Calculated properties

| Formula | Symmetry | System | Method | Remark | Result |
|---|---|---|---|---|---|
| La3CSb(10-10) slab | No. 194 | 18.1 Å slab | HSE06 | - | N(E) within ~0.2 eV of E_F 0.841 states/eV per atom |
| zirconium sulfide Zr2S3 | No. 12 | (010) slab, 21.4 Å slab | PBEsol | - | N(E) within ~0.2 eV of E_F 0.374 states/eV per atom |
| Ti2Ru3Ni2Al3 intermetallic | No. 12 | (100) slab, 11.9 Å slab | PBEsol | - | N(E) within ~0.2 eV of E_F 0.630 states/eV per atom |
| Ti5Mo intermetallic | No. 2 | (110) slab, 5.3 Å slab | LDA | - | N(E) within ~0.2 eV of E_F 1.443 states/eV per atom |
| calcium lanthanum nitride CaLa4N4 | No. 87 | (001) slab, 10.5 Å slab | AM05 | - | N(E) within ~0.2 eV of E_F 0.522 states/eV per atom |
| YCuBC | P4/nmm | (100) surface, 5.3 Å film | LDA | - | N(E) within ~0.2 eV of E_F 0.277 states/eV per atom |
| LuPb2 intermetallic | No. 139 | (101) slab, 7.3 Å slab | HSE06 | - | N(E) within ~0.2 eV of E_F 0.722 states/eV per atom |
| Fe2Co2Al | R-3m | (0001) surface, 12.4 Å film | r2SCAN | - | N(E) within ~0.2 eV of E_F 0.541 states/eV per atom; spin polarization near the Fermi level -34.77 %; largest local spin magnetic moment μ_spin 3.009 Bohr magnetons |
| Sc2Pt2In | P4/mbm | (101) surface, 12.1 Å film | BEEF-vdW | doubtful | N(E) within ~0.2 eV of E_F 0.707 states/eV per atom |
| Pd4Cu5 intermetallic | No. 139 | (110) slab, 17.0 Å slab | r2SCAN+rVV10 | - | N(E) within ~0.2 eV of E_F 0.491 states/eV per atom |
| TiNbO4 | - | (110) film, about 7 Å thick ({100} on the underlying tetragonal axes), with Se for the outermost O | PBEsol | - | N(E) within ~0.2 eV of E_F 0.439 states/eV per atom |
| UNI | P4/nmm | sheet, 1 layer | r2SCAN+D3(BJ) | doubtful | N(E) within ~0.2 eV of E_F 0.561 states/eV per atom; spin polarization near the Fermi level 100 % |